First-principles data

formula  space group  theory  shear modulus [GPa]  Young's modulus [GPa]
Zr2ON2  Ibca  r²SCAN+rVV10  100  261
BaMg2O3  C2/m  r2SCAN  35  92
Cu<sub>6</sub>GeWS<sub>8</sub>  F-43m  r2SCAN  26  70
Pb3TiO5  P21  r²SCAN+rVV10  24  58